* HgSiS in P3m1: v2-sregTM strong-absorption edge at α = 10 × 10⁴ cm⁻¹ 1.047 eV, optical reflectivity at a wavelength of 589 nm 43.49 %, refractive index n (λ = 589 nm) 3.301, imaginary part of the refractive index at 589 nm 2.206, refractive index n (λ = 193 nm) 1.694, imaginary part of the refractive index at 193 nm 2.010
* Sr$_{2}$AsI in R$\bar{3}$m: r²SCAN Debye characteristic temperature from elastic data 206.2 K